Calculated properties

formula; space group; system; method; remark; result
Bi2Te2Se; No. 12; -; r2SCAN+D3(BJ); -; "G_VRH 18.68 GPa; isotropic Young's modulus in the Voigt–Reuss–Hill (VRH) scheme 46.36 GPa; Poisson's ratio from the Hill-averaged bulk and shear moduli 0.241"
La2PtPd; -; (11-20) film, ~8 Å thick ({110} of the parent cubic lattice), outermost La replaced by Y; HSEsol; -; work function Φ 3.6 eV
TiSn2S6; -; sheet; PBEsol; -; E_vac − E_CBM 6.3 eV
Ta2CN; No. 187; Ti_{Ta} (site 1 of 4), x_Ti = 12.5%; HSE06; -; "N(E) within ~0.4 eV of EF 0.266 states/eV per atom; DOS spin polarization near EF -22.14 %; net μ_spin per cell 4.016 Bohr magnetons; max. atomic spin moment ms 0.624 Bohr magnetons"
Mg2Ag2Ga2Se5I; No. 9; long dopant–dopant distance; r2SCAN; -; d_min(I–I) 7.229 Å
LaOH(11-20) surface; No. 166; 10.0 Å thin film; HISS; -; calculated lowest direct bandgap 4.181 eV
Ni6AlTe2; No. 8; Te_{i}^0, 36-site supercell; r2SCAN; -; largest displacement of a host atom 3.159 Å
Pb3SSe2; C2/c; (010) surface, 19.2 Å film; r2SCAN; -; E_vac − E_CBM 4.0 eV
AlNbCN; P3m1; neutral Nb vacancy (next to 4 C), 36-atom cell, from the pure elements; r2SCAN+SOC; doubtful: it includes the strain energy of another functional's geometry; formation energy 6.2 eV
Co3Ni2O8(1 0 0) surface; No. 12; 8.9 Å thin film; r2SCAN+rVV10; -; "N(E) within ~0.2 eV of EF 0.380 states/eV per atom; DOS spin polarization near EF 52.07 %; max. atomic spin moment ms 1.444 Bohr magnetons"
CaZnAsH; R-3m; (11-20) surface, 8.2 Å film; r2SCAN; -; E_vac − E_CBM 2.7 eV
ScBi3S6; No. 148; Se_{S} (site 2 of 2), 1-in-24 replacement; PBEsol; -; "calculated width of the largest electronic gap close to EF 1.438 eV; calculated energy gap between occupied and unoccupied states 1.438 eV"
CaRh3O4; Pm-3n; neutral Rh vacancy, 32-atom cell, from the pure elements; HSE06; doubtful: it includes the strain energy of another functional's geometry; formation energy 2.7 eV
C15 ScNi2; -; Hf_{Sc}, 1-in-8 replacement; vdW-DF2; doubtful: it includes the strain energy of another functional's geometry; substitution energy 0.3 eV
Sr2Cu2HfSe5(0 1 0) surface; No. 12; 4.0 Å thin film; optPBE-vdW; -; IP 5.2 eV
Fe2CoPd3; No. 123; -; SevenNet-l3i5 (machine-learned potential); -; average volume per atom 14 A^3/atom
Zr2Ti2BiSb; I4mm; (100) surface, 4.0 Å film; LDA; doubtful: it includes the strain energy of another functional's geometry; specific surface energy 1.8 J m⁻²
ordered Sr0.125Ca0.875; No. 225; Ba_{Sr}, 1-in-4 replacement; r2SCAN+SOC; -; substitution energy 0.2 eV
HgZnSSe; No. 17; -; HSE06; -; "lattice parameter a 5.777 Å; b 5.852 Å; unit-cell edge length c 5.777 Å; ρ 6.410 g/cm^3; ⟨dNN⟩ 2.452 Å; minimum atomic pair distance r_min 2.371 Å"
MgHf4N5; No. 87; -; HSE12s; -; N(E) within ~0.2 eV of EF 0.178 states/eV per atom
Ta2MoFe(1 1 0) surface; No. 225; 6.6 Å thin film; PBEsol; doubtful; work function Φ 4.7 eV
HfW2Sn; No. 11; -; BLYP; -; N(E) within ~0.4 eV of EF 0.555 states/eV per atom
SnTaNbO6; Cm; (010) surface, 7.7 Å film; LDA; doubtful: it includes the strain energy of another functional's geometry; specific surface energy 0.8 J m⁻²
Pt3Ni(11-20) surface; No. 166; 5.4 Å thin film; r2SCAN; -; "N(E) within ~0.2 eV of EF 0.990 states/eV per atom; DOS spin polarization near EF -23.78 %; max. atomic spin moment ms 1.295 Bohr magnetons"